{"formula": "orthorhombic Sr2NiAgSi6", "sg": "Amm2", "xc": "optB86b-vdW", "remark": "doubtful: it includes the strain energy of another functional's geometry", "mixing enthalpy with respect to I4mm SrAgSi3 and I4mm SrNiSi3 [meV atom⁻¹]": -7.337}